Computed values

According to DFT (r2SCAN), tau-zirconium(IV) hydrogen phosphate has a 2p-projected electron count per O site in the occupied bands of 5.0 and a band center ε_2p − E_VBM of occupied O states of -2.83 eV. According to DFT (r2SCAN), WMo2 (Cmcm, #63) has a 5d-projected electron count per W site in the occupied bands of 4.8, a W 5d-band center vs. E_F (occupied states) of -3.12 eV, a 4d-projected electron count per Mo site in the occupied bands of 5.2 and a Mo 4d-band center vs. E_F (occupied states) of -3.04 eV. At the r²SCAN+U level, Ca3FeAlSi3O12 (Ia-3, #206) shows a calculated minimum vertical gap between the valence and conduction bands of 3.02 eV. According to r²SCAN+U, Zn2Mn2Nb2O9 (P-3c1, #165) has a shear modulus of 52.0 GPa, an elastic modulus of 140 GPa, a Poisson's ratio of 0.34, a mass per unit volume of 5.55 g/cm3, a bulk modulus B of 149 GPa and a universal anisotropic index of 0.69.